Computed values

With PET-OMat-S (machine-learned potential), we obtain for Cu1 Ni2 Ru3 (space group P4mm) an elastic constant C44 of 148.8 GPa, a Poisson's ratio (Hill average) of 0.292, a longitudinal speed of sound in a polycrystal of 5.809 km/s, a transverse speed of sound in a polycrystal of 3.150 km/s and an elastic Debye temperature of 449.6 K.

Calculations on Pd4 Ti3 (space group I4/mmm) with EAM (force field) (remark: doubtful: the cell is unstable against strain in DFT) yield an elastic constant C44 of 79.62 GPa and a Poisson's ratio (Hill average) of 0.408.

With PET-OMat-S (machine-learned potential), we obtain for Be2 Ni1 O6 Pd1 (space group R3) an elastic constant C44 of 30.96 GPa, a Poisson's ratio (Hill average) of 0.229, a longitudinal speed of sound in a polycrystal of 5.946 km/s, a transverse speed of sound in a polycrystal of 3.523 km/s and an elastic Debye temperature of 557.3 K.

Calculations on C3 In3 Sc1 (space group P63/mmc) with PET-OMat-S (machine-learned potential) yield an elastic constant C44 of 56.36 GPa, a Poisson's ratio (Hill average) of 0.256, a longitudinal speed of sound in a polycrystal of 5.435 km/s, a transverse speed of sound in a polycrystal of 3.112 km/s and an elastic Debye temperature of 410.6 K.